Computed values

β-molybdenum digermanide [No. 139], Nb_Mo defect, sublattice concentration 1/9 by hybrid DFT (HSE06) → substitution energy -0.29 eV
Y2Zn5Si [P21/m], Al substituting for Zn (3-fold site), 1 in 20 by DFT (LDA) (remark: doubtful: it includes the strain energy of another functional's geometry) → substitution energy -0.23 eV
ordered Ge₀.₁₂₅Si₀.₈₇₅ [No. 51], Ga_Si defect (site 4 of 5), sublattice concentration 1/28 by DFT (r2SCAN) (remark: doubtful) → substitution energy 0.58 eV
Ba5Nb4O15 [P-3m1], Sc substituting for Nb (3-fold site), 1 in 4 by SCAN+rVV10 → substitution energy 3.57 eV
bcc wolfram, Sn_W defect, sublattice concentration 1/54 by hybrid DFT (HSE06) (remark: doubtful: it includes the strain energy of another functional's geometry) → substitution energy 1.38 eV
stannite copper cobalt tin selenide, Hg_Cu defect, sublattice concentration 1/8 by hybrid DFT (HSE06) (remark: doubtful: it includes the strain energy of another functional's geometry) → substitution energy 1.07 eV
Hf-Rh-Ga compound HfRh₂Ga [No. 123], Au_Rh defect, sublattice concentration 1/16 by MACE-MPA-0 (machine-learned potential) → substitution energy 1.58 eV
Hf₂Al₂Si₂C₅ [No. 160], Cd_Al defect (3-fold site), sublattice concentration 1/8 by hybrid DFT (HSE06) → substitution energy 4.11 eV
SnGeTe₃, Al_Ge defect in a sheet, sublattice concentration 1/6 by SevenNet-l3i5 (machine-learned potential) → substitution energy -0.57 eV
Ti-Ni-Au compound Ti₃Ni₂Au₃ [No. 189], Sc_Ti defect, sublattice concentration 1/9 by r2SCAN+rVV10 → substitution energy -0.65 eV
β-calcium tetraborate, Sb_Ca defect, sublattice concentration 1/4 by PBEsol+D3 (remark: doubtful: it includes the strain energy of another functional's geometry) → substitution energy 7.79 eV
Mo4SSeTe6 [P1], Sc substituting for Mo (site 2 of 4), 1 in 16 by DFT (r2SCAN) (remark: doubtful: it includes the strain energy of another functional's geometry) → substitution energy -1.73 eV
Y₈CTe₃S₃ [No. 166], Se_S defect, sublattice concentration 1/6 by DFT (LDA) (remark: doubtful: it includes the strain energy of another functional's geometry) → substitution energy 0.86 eV
Hf2Te3 [R-3], Br substituting for Te, 1 in 18 by PET-OMAD-S (machine-learned potential) → substitution energy 0.10 eV
ordered Hg₀.₅Zn₀.₅S₀.₂₅Te₀.₇₅ [No. 8], Cd_Zn defect (next to 4 Te), sublattice concentration 1/8 by DFT (PBEsol) → substitution energy 0.19 eV
niobium copper silicide (Nb₄CuSi) [No. 124], Au_Cu defect, sublattice concentration 1/4 by optB86b-vdW (remark: doubtful: it includes the strain energy of another functional's geometry) → substitution energy -0.02 eV